Relaxed structures from a DFT study of Si on Ga's site near the interface of Si3N4 on the polar faces of GaN

They can include metastable forms and reference structures, such as a clean host or a free molecule. Learned potentials proposed many of the starting structures, and made any amorphous part.

A periodic cell (Ga149H42N292Si101, charge +1), relaxed in HSE06:
584
Lattice="11.0371 11.4701 0 -11.9201 11.4701 0 -0.2932 -0.2245 23.9293" pbc="T T T"
H -4.232 10.299 0.023
H 7.247 10.288 0.026
N -1.758 12.701 0.445
N 9.722 12.702 0.449
N -0.413 18.098 0.539
N 0.038 6.626 0.553
N -2.295 4.405 0.685
N -2.74 15.876 0.686
N 0.772 3.572 0.845
N 3.058 5.773 0.839
N -0.938 9.633 0.79
N -7.175 11.091 0.779
N 4.303 11.083 0.775
N -4.926 13.436 0.818
N 6.553 13.434 0.819
N -8.09 14.194 0.849
N 3.397 14.183 0.836
N 0.319 15.035 0.834
N -5.799 16.457 0.774
N 5.691 16.451 0.761
N 1.725 20.328 0.836
N -1.382 21.105 0.79
N -3.168 7.358 0.932
N -6.212 8.08 0.9
N 5.26 8.061 0.93
N 2.165 8.84 0.863
N -10.234 11.902 0.865
N 1.245 11.895 0.87
N 2.614 17.247 0.885
N -3.616 18.827 0.928
N -4.059 10.402 1.01
N 7.416 10.396 1.014
Ga -3.178 13.968 1.248
Ga -1.341 7.839 1.349
Ga -2.246 10.972 1.316
Ga 9.231 10.97 1.317
Ga 8.298 13.968 1.251
Ga -1.784 19.308 1.348
Ga 0.405 1.681 1.358
Ga -0.534 4.873 1.41
Ga 4.736 6.247 1.41
Ga 1.792 7.009 1.354
Ga 0.838 10.177 1.397
Ga -5.389 11.738 1.446
Ga 6.088 11.739 1.446
Ga -0.038 13.15 1.358
Ga -6.227 14.64 1.402
Ga 5.249 14.644 1.407
Ga -0.969 16.345 1.412
Ga 4.312 17.732 1.415
Ga 1.338 18.499 1.365
Ga 0.399 21.65 1.392
Ga 2.583 4.098 1.452
Ga -3.635 5.562 1.454
Ga -7.561 9.338 1.493
Ga 3.919 9.343 1.495
Ga -8.544 12.371 1.45
Ga 2.936 12.373 1.451
Ga 2.14 15.553 1.464
Ga -4.075 17.033 1.453
Ga -4.478 8.615 1.561
Ga 7.003 8.611 1.565
N 0.375 1.769 3.34
N -2.676 2.505 3.269
N -0.508 4.833 3.334
N -1.337 7.833 3.314
N -2.253 10.932 3.298
N 9.22 10.939 3.3
N -0.085 13.203 3.337
N -3.124 13.975 3.269
N -0.964 16.303 3.335
N -1.822 19.315 3.313
N -3.599 5.55 3.376
N 4.655 6.268 3.446
N 1.809 6.975 3.418
N -7.569 9.373 3.413
N 3.909 9.362 3.414
N 0.827 10.087 3.37
N -5.387 11.666 3.4
N 6.092 11.661 3.4
N 3.035 12.414 3.403
N -8.449 12.451 3.405
N -6.269 14.733 3.365
N 5.212 14.732 3.368
N 2.124 15.47 3.407
N -4.082 17.026 3.378
N 4.375 17.79 3.385
N 1.246 18.562 3.352
N 0.373 21.598 3.366
N 2.608 4.158 3.454
N -4.465 8.61 3.465
N 6.978 8.591 3.469
Ga -1.38 1.242 3.991
Ga 0.8 3.533 4.004
Ga -2.272 4.266 3.981
Si 3.022 5.803 4.001
Ga -0.041 6.579 4.027
Ga -3.117 7.33 4.017
Ga 2.144 8.852 4.036
Ga -0.946 9.643 3.982
Ga -4.021 10.426 4.008
Ga 7.452 10.423 4.009
Ga -10.237 11.925 3.987
Ga 1.245 11.911 3.983
Ga -1.828 12.705 3.992
Ga -4.903 13.462 3.954
Ga 6.571 13.466 3.954
Ga -8.005 14.221 4.035
Ga 3.458 14.205 4.027
Ga 0.357 14.977 3.996
Ga -2.72 15.739 3.979
Ga -5.836 16.486 4.029
Ga 5.66 16.501 4.019
Ga 2.581 17.277 3.977
Ga -0.496 18.07 4.016
Ga -3.572 18.803 4.022
Ga 1.681 20.332 4.023
Ga -1.39 21.116 3.978
Ga -6.246 8.086 4.057
Ga 5.206 8.085 4.069
Ga -7.136 11.167 4.055
Ga 4.346 11.164 4.059
N 3.021 5.805 5.792
N 0.812 3.515 5.948
N -2.262 4.274 5.93
N -0.949 9.644 5.937
N -4.914 13.457 5.925
N 6.567 13.455 5.926
N -2.711 15.745 5.929
N 2.58 17.274 5.943
N -1.393 21.116 5.936
N -1.383 1.224 5.952
N -5.362 5.032 5.96
N -0.062 6.578 5.961
N -3.13 7.341 5.956
N -6.25 8.096 5.99
N 5.223 8.092 5.991
N -9.348 8.874 5.969
N 2.134 8.87 5.971
N -4.024 10.413 5.958
N 7.453 10.41 5.957
N -7.137 11.163 5.996
N 4.344 11.157 5.999
N -10.232 11.928 5.958
N 1.247 11.921 5.956
N -1.828 12.691 5.954
N -8.018 14.218 5.973
N 3.46 14.211 5.976
N 0.365 14.978 5.951
N -5.81 16.501 5.958
N -0.509 18.051 5.961
N -3.579 18.812 5.958
Ga 0.379 1.727 6.622
Ga -2.717 2.49 6.585
Ga 2.574 4.013 6.583
Ga -0.506 4.785 6.597
Ga -3.596 5.551 6.565
Ga 4.791 6.3 6.583
Ga 1.706 7.089 6.578
Ga -1.378 7.878 6.605
Ga -4.474 8.623 6.577
Ga 7.008 8.624 6.58
Ga -7.584 9.37 6.612
Ga 3.897 9.377 6.621
Ga -10.67 10.148 6.62
Ga 0.806 10.152 6.622
Ga -2.264 10.911 6.612
Ga 9.216 10.909 6.61
Ga -5.359 11.676 6.599
Ga 6.12 11.679 6.6
Ga -8.475 12.431 6.622
Ga 3.004 12.436 6.622
Ga -0.062 13.2 6.621
Ga -3.157 13.961 6.584
Ga -6.241 14.707 6.596
Ga 5.231 14.713 6.591
Ga 2.134 15.494 6.597
Ga -0.942 16.257 6.59
Ga -4.033 17.022 6.567
Ga 4.341 17.769 6.598
Ga 1.271 18.553 6.593
Ga -1.815 19.346 6.603
N -2.72 2.496 8.535
N 2.58 4.029 8.53
N -0.487 4.789 8.539
N -3.598 5.563 8.5
N -6.691 6.287 8.544
N 4.775 6.283 8.519
N 1.725 7.076 8.51
N -1.367 7.901 8.549
N -4.481 8.625 8.52
N 6.993 8.624 8.519
N -7.586 9.357 8.549
N -3.163 13.966 8.535
N -6.253 14.705 8.539
N 5.225 14.705 8.54
N -0.931 16.259 8.54
N -4.045 17.034 8.499
N 1.274 18.557 8.534
N 0.39 1.73 8.59
N 3.892 9.354 8.551
N -10.663 10.147 8.588
N 0.817 10.142 8.588
N -2.264 10.906 8.57
N 9.213 10.908 8.569
N -5.372 11.664 8.558
N 6.106 11.663 8.559
N -8.474 12.438 8.572
N 3.004 12.433 8.575
N -0.053 13.195 8.592
N 2.135 15.488 8.555
N -1.813 19.372 8.55
Ga -2.276 4.298 9.13
Ga -0.053 6.598 9.135
Ga -3.145 7.352 9.123
Ga -6.245 8.08 9.141
Ga 5.232 8.078 9.138
Ga -2.716 15.768 9.129
Ga -0.496 18.069 9.14
Ga -3.586 18.823 9.123
Ga -1.393 1.227 9.194
Ga 0.835 3.515 9.234
Ga -5.352 5.015 9.158
Ga 3.013 5.798 9.205
Ga -9.345 8.857 9.221
Ga 2.134 8.855 9.217
Ga -4.036 10.395 9.191
Ga 7.442 10.396 9.191
Ga -7.159 11.139 9.177
Ga 4.32 11.142 9.18
Ga -1.834 12.696 9.194
Ga -4.926 13.446 9.19
Ga 6.55 13.448 9.189
Ga -8.023 14.221 9.21
Ga 3.455 14.22 9.215
Ga 0.392 14.983 9.239
Ga -5.795 16.485 9.154
Ga 2.571 17.269 9.2
Ga -0.933 9.677 9.287
Ga -10.214 11.909 9.279
Ga 1.265 11.91 9.28
Ga -1.375 21.147 9.285
N -3.134 7.373 11.036
N -3.577 18.843 11.035
N -1.415 1.24 11.132
N -2.278 4.337 11.052
N -5.336 4.98 11.108
N 3.006 5.8 11.142
N -0.056 6.632 11.052
N -6.232 8.042 11.077
N 5.245 8.037 11.071
N -7.198 11.089 11.111
N 4.281 11.086 11.113
N -1.858 12.71 11.132
N -2.722 15.807 11.051
N -5.781 16.452 11.101
N 2.564 17.271 11.145
N -0.502 18.101 11.058
N 0.833 3.529 11.225
N -9.333 8.83 11.177
N 2.145 8.826 11.172
N -4.05 10.392 11.159
N 7.428 10.39 11.159
N -4.928 13.43 11.154
N 6.552 13.429 11.155
N -8.026 14.227 11.162
N 3.455 14.223 11.169
N 0.388 14.996 11.233
N -0.925 9.738 11.316
N -10.204 11.893 11.254
N 1.276 11.892 11.256
N -1.367 21.209 11.316
Ga -2.704 2.561 11.699
Ga -0.516 4.865 11.651
Ga -3.607 5.619 11.717
Ga -6.68 6.246 11.708
Ga 4.799 6.245 11.711
Ga -1.388 7.892 11.733
Ga -4.48 8.582 11.706
Ga 6.998 8.581 11.704
Ga -7.548 9.276 11.748
Ga 3.931 9.274 11.746
Ga -5.445 11.625 11.719
Ga 6.035 11.625 11.72
Ga -3.146 14.031 11.698
Ga -0.959 16.334 11.653
Ga -4.048 17.089 11.715
Ga -1.83 19.362 11.734
Ga 0.355 1.711 11.84
Ga 1.674 7.049 11.819
Ga -0.088 13.179 11.844
Ga -6.256 14.684 11.772
Ga 5.224 14.683 11.775
Ga 1.233 18.519 11.817
Ga 2.606 4.049 11.924
Ga -2.352 10.999 11.865
Ga 9.128 10.998 11.865
Ga -8.432 12.429 11.857
Ga 3.047 12.429 11.86
Ga 2.164 15.52 11.923
Ga -10.55 10.101 12.007
Ga 0.929 10.101 12.006
H 0.221 1.527 13.384
H -8.19 12.583 13.438
H 3.293 12.576 13.443
H -0.227 12.984 13.387
N -2.53 2.946 13.549
N -2.973 14.416 13.549
N -0.679 5.192 13.583
N -3.392 5.767 13.63
N -6.461 6.088 13.603
N 5.016 6.087 13.603
N -1.485 7.808 13.628
N -4.497 8.269 13.594
N 6.98 8.267 13.592
N -5.812 11.482 13.553
N 5.667 11.48 13.553
N -1.123 16.663 13.586
N -3.836 17.236 13.629
N -1.929 19.278 13.629
N 1.397 7.126 13.738
N -7.422 8.67 13.741
N 4.056 8.669 13.738
N 0.954 18.598 13.739
N 2.949 4.271 13.8
N 2.508 15.743 13.8
N -2.894 11.466 13.938
N 8.586 11.466 13.937
N -6.344 14.594 13.87
N 5.135 14.593 13.872
H -0.013 4.529 14.007
N -9.914 9.811 13.959
N 1.565 9.809 13.957
H -0.457 16 14.009
Si -2.321 4.567 14.077
H -7.215 9.602 14.126
H 4.264 9.602 14.121
H -5.374 14.848 14.086
H 6.104 14.848 14.091
Si -2.764 16.037 14.078
Si -3.08 7.407 14.151
Si -5.985 7.598 14.195
Si 5.493 7.597 14.195
Si -3.523 18.877 14.15
Si -0.221 6.829 14.265
Si -0.664 18.3 14.265
Si -7.368 16.107 14.362
Si 4.11 16.108 14.361
H 0.457 2.653 14.466
Si 2.381 8.333 14.481
H -2.156 10.972 14.488
H 9.324 10.971 14.487
H 0.016 14.122 14.466
Si 1.939 19.804 14.481
Si -4.517 11.178 14.624
Si 6.962 11.178 14.624
Si -6.306 12.805 14.59
Si 5.171 12.804 14.589
Si -3.076 13.184 14.714
Si 8.402 13.184 14.714
N 0.558 3.397 15.159
N 0.116 14.866 15.158
Si 2.179 3.907 15.274
Si -10.579 10.594 15.256
Si 0.9 10.593 15.253
N -4.655 12.842 15.29
N 6.824 12.842 15.288
Si 1.737 15.378 15.273
N -10.393 12.271 15.513
N 1.086 12.27 15.51
N -2.267 4.321 15.743
N -0.802 10.644 15.677
N -2.711 15.789 15.743
N -1.244 22.115 15.678
N -8.55 14.209 15.85
N 2.928 14.209 15.849
N -1.371 1.834 15.908
N -5.786 7.644 15.905
N 5.692 7.643 15.904
N -3.011 7.851 15.857
N -4.889 10.171 15.928
N 6.59 10.17 15.926
N -7.257 11.936 15.906
N 4.221 11.934 15.904
N -1.813 13.304 15.907
N -3.455 19.319 15.857
N -0.391 6.78 16.014
N -0.834 18.25 16.014
N -7.218 16.296 16.093
N 4.26 16.297 16.092
Si -0.86 3.458 16.173
N -8.673 8.039 16.17
N 2.806 8.038 16.169
Si -1.302 14.927 16.173
Si -0.094 0.801 16.283
Si -0.535 12.271 16.281
Si -8.894 12.647 16.283
Si 2.584 12.647 16.28
H -2.433 5.106 16.356
N 1.95 5.25 16.405
Si -4.442 8.583 16.438
Si 7.036 8.583 16.437
H -2.875 16.575 16.357
N 1.507 16.721 16.405
Si -1.674 7.577 16.897
Si -7.102 7.926 16.9
Si 4.377 7.925 16.9
N -10.19 10.023 16.895
N 1.289 10.021 16.892
Si -6.205 10.863 16.919
Si 5.274 10.863 16.917
Si -2.117 19.046 16.897
Si -7.387 14.806 16.988
Si 4.092 14.807 16.986
H -5.508 13.516 17.071
H 5.971 13.516 17.068
Si 3.444 5.39 17.207
Si 0.492 5.747 17.155
Si 3.002 16.86 17.206
Si 0.05 17.217 17.155
Si -0.362 10.193 17.296
Si -0.804 21.663 17.297
N -7.233 9.575 17.523
N 4.246 9.574 17.522
N -0.409 4.211 17.616
Si -8.966 9.16 17.597
Si 2.512 9.161 17.596
N -0.853 15.681 17.614
N -6.233 13.82 17.724
N 5.245 13.819 17.721
H -4.669 6.049 17.848
H -5.111 17.516 17.848
N -1.175 8.909 17.936
N -9.326 12.824 17.929
N 2.151 12.823 17.926
N -1.619 20.38 17.935
N -0.141 0.31 18.004
N -0.583 11.779 18.002
N -2.078 6.428 18.091
N 4.062 6.696 18.102
N -2.52 17.897 18.092
N 3.621 18.166 18.102
N 3.5 4 18.209
N -4.395 8.765 18.153
N 7.083 8.764 18.152
N -5.075 11.586 18.176
N 6.403 11.585 18.175
N 3.059 15.471 18.207
H -9.874 12.083 18.338
H 1.602 12.083 18.335
N 0.603 6.744 18.588
N 0.161 18.215 18.587
H -3.176 13.61 18.672
H 8.3 13.612 18.684
Si -3.548 5.99 18.8
Si -3.99 17.459 18.8
Si -4.11 10.357 18.877
Si 7.368 10.357 18.877
Si -9.244 14.196 18.944
Si 2.236 14.195 18.94
N -1.824 2.206 19.124
Si -1.414 3.888 19.052
N -2.267 13.676 19.12
Si -1.857 15.358 19.052
Si -6.015 12.744 19.155
Si 5.461 12.743 19.152
N -3.12 4.425 19.342
N -9.367 8.844 19.333
N 2.111 8.844 19.332
N -3.563 15.895 19.347
Si -1.111 0.681 19.418
Si -0.911 6.511 19.375
Si -1.553 12.151 19.417
Si -1.352 17.981 19.376
N -2.499 10.669 19.497
N 8.978 10.67 19.498
Si -1.368 9.294 19.635
Si -1.811 20.764 19.635
Si -4.975 8.121 19.717
Si 6.503 8.121 19.716
Si 4.275 6.276 19.823
Si 3.835 17.745 19.822
Si 1.604 7.264 19.934
Si 1.162 18.733 19.935
N 1.303 3.028 19.972
N -6.938 11.403 19.96
N 4.54 11.397 19.956
N 0.865 14.498 19.97
N -0.546 4.977 20.08
N -8.107 13.761 20.132
N 3.38 13.757 20.121
N -0.987 16.445 20.078
N -6.495 16.373 20.189
N 4.988 16.371 20.181
N 2.564 5.859 20.272
N -3.978 6.858 20.251
N -1.579 7.771 20.319
N -6.582 7.922 20.27
N 4.896 7.922 20.269
N -4.837 9.75 20.317
N 6.642 9.749 20.317
N 2.123 17.329 20.27
N -4.423 18.327 20.25
N -2.024 19.242 20.318
Si -4.366 4.042 20.437
N -5.523 13.949 20.369
N 5.96 13.946 20.364
Si -4.812 15.517 20.441
N -9.779 11.787 20.509
N 1.701 11.786 20.505
Si 1.128 4.657 20.612
N -0.024 9.887 20.586
Si -9.759 10.061 20.573
Si 1.721 10.06 20.573
Si 0.688 16.126 20.611
N -0.466 21.357 20.584
Si -6.693 9.737 20.801
Si 4.785 9.735 20.799
Si -8.145 12.198 20.806
Si 3.335 12.197 20.8
Si -7.024 14.83 20.763
Si 4.458 14.83 20.757
N -0.486 0.933 21.14
Si 1.133 1.599 21.054
H -0.382 10.699 21.101
N -0.927 12.404 21.137
Si 0.693 13.068 21.052
H -0.824 22.167 21.102
Si -2.785 7.373 21.469
H 0.152 8.221 21.501
Si -3.229 18.84 21.468
N 0.254 18.829 21.548
H -0.292 19.688 21.497
N 0.699 7.363 21.554
N -8.335 9.888 21.668
N 3.142 9.882 21.668
Si -4.214 10.089 21.914
Si 7.265 10.086 21.914
N -4.111 4.299 22.176
N -3.548 11.746 22.151
N 7.933 11.743 22.159
N -4.561 15.774 22.182
N 0.777 4.828 22.325
N -3.276 8.74 22.327
N 8.198 8.735 22.328
N 0.333 16.296 22.322
N -1.929 6.027 22.371
N -5.945 10.145 22.402
N 5.534 10.14 22.402
N -7.402 15.099 22.424
N 4.079 15.097 22.415
N -2.376 17.493 22.362
Si -1.667 1.252 22.503
N 1.674 2.299 22.544
N -1.351 3.029 22.535
H -4.353 12.293 22.47
H 7.129 12.288 22.486
N -7.848 12.406 22.484
N 3.633 12.402 22.477
Si -2.111 12.724 22.499
N 1.234 13.766 22.54
N -1.801 14.5 22.527
H -5.986 6.115 22.564
H 5.48 6.121 22.576
Si -0.165 6.232 22.639
Si -0.609 17.7 22.639
Si -2.507 4.394 22.837
Si -2.951 15.865 22.837
Si -6.138 16.192 22.941
Si 5.346 16.187 22.937
Si 0.381 3.351 23.044
Si -7.423 10.824 22.955
Si 4.055 10.822 22.95
Si -8.497 13.874 23.047
Si 2.987 13.871 23.043
Si -0.062 14.819 23.04
H -1.302 9.394 23.701
H 1.487 20.105 23.746
H -1.745 20.864 23.7
H -6.464 7.91 23.811
H 5.006 7.87 23.84
H 1.92 8.606 23.771
H -3.957 18.767 23.848
H -3.509 7.296 23.852
